crystal, system, theory, remark, Cu 2p3/2 core-level binding energy relative to EF (calibrated against one experimental peak) [eV], Cu 2p3/2 binding energy shift relative to the substrate peak [eV]
adsorbate-free Cu(111), "surface Cu atom (bonded to 9 Cu, and to N of the adsorbate; 0.2 Å above the adsorbate-free surface's top heavy atom) beside intact adsorbed (3-dimethylaminopropyl)dimethylindium, coverage 1.14 per nm²", PBEsol ΔSCF on r2SCAN+rVV10 geometries, "its lab check passed, but had no case like this; partly dissociated, with a bond stretched by over 18%; at best metastable, as a reacted form is lower", 932.41, -0.40